formula, symmetry, case, functional, conduction band minimum below the vacuum level [eV]
monoclinic Ga3Al2N2Sb3(010), "Cm, no. 8", 3.8 Å thick layer, PBEsol, 3.67
triclinic HgVO3, "P-1, no. 2", "free-standing 2D crystal, number of layers: 1", HSE06+D3(BJ), 4.90